[SG4] SnSi3C2Ge2 (space group Fmm2), neutral Li interstitial, 32-atom cell (remark: doubtful: the cells may differ in a second way, such as a distortion that only some of them made, so their differences needn't come from the stated change): D(E) averaged from about 0.4 eV below to about 0.4 eV above EF = 0.235 states/eV per atom
[HSE06 hybrid DFT] Al₇Cu (space group Cm): D(E) averaged from about 0.4 eV below to about 0.4 eV above EF = 0.300 states/eV per atom
[DFT (PBEsol)] Al₆CuPtRu (space group P4mm): D(E) averaged from about 0.4 eV below to about 0.4 eV above EF = 0.407 states/eV per atom
[r2SCAN meta-GGA] ZrRhGa (space group P-62m), Sc substituting for Zr, 5.56% Sc (remark: doubtful: the cells may differ in a second way, such as a distortion that only some of them made, so their differences needn't come from the stated change): D(E) averaged from about 0.4 eV below to about 0.4 eV above EF = 0.511 states/eV per atom
[vdW-DF3-opt1] 211 MAX phase AlCTa₂, Sb_{Ta} center, 1 out of 16: D(E) averaged from about 0.4 eV below to about 0.4 eV above EF = 0.359 states/eV per atom
[HSE06 hybrid DFT] Al₃PdTa₂ (space group P6₃/mmc), Al_{Pd}× center, calculated in a cell of 36 atoms: D(E) averaged from about 0.4 eV below to about 0.4 eV above EF = 0.261 states/eV per atom
[r2SCAN meta-GGA] Hf₃N₈Sc₄Zr (space group R-3m): D(E) averaged from about 0.4 eV below to about 0.4 eV above EF = 0.223 states/eV per atom
[r2SCAN meta-GGA] Fe₁₀O₁₁ (space group P-1), Co_{Fe} center (site 3 of 5), 1 out of 20 (remark: not the ground state): D(E) averaged from about 0.4 eV below to about 0.4 eV above EF = 0.321 states/eV per atom, electron spin polarization in an energy window around EF = -99.94 %, cell spin magnetic moment = 83 Bohr magnetons, highest spin magnetic moment among all atomic sites = 3.797 Bohr magnetons
[HSE06 hybrid DFT] AlCoY₂ (space group P4/mmm), Ge_{Al} center, 1 out of 8: D(E) averaged from about 0.4 eV below to about 0.4 eV above EF = 0.383 states/eV per atom, electron spin polarization in an energy window around EF = 18.73 %, cell spin magnetic moment = 8.153 Bohr magnetons, highest spin magnetic moment among all atomic sites = 1.804 Bohr magnetons
[optPBE-vdW] Zr4P3S (space group R-3m), Ta substituting for Zr (next to 6 P), 1 in 16 (remark: doubtful: the cells may differ in a second way, such as a distortion that only some of them made, so their differences needn't come from the stated change): D(E) averaged from about 0.4 eV below to about 0.4 eV above EF = 0.457 states/eV per atom
[HSE06 hybrid DFT] CGaV₂ (space group P6₃/mmc), Sc_{Ga} center, 1 out of 8: D(E) averaged from about 0.4 eV below to about 0.4 eV above EF = 0.432 states/eV per atom
[r2SCAN+SOC] Al₈Mo₃ (space group C2/m), Pb_{Al} center (site 4 of 4), 1 out of 24: D(E) averaged from about 0.4 eV below to about 0.4 eV above EF = 0.171 states/eV per atom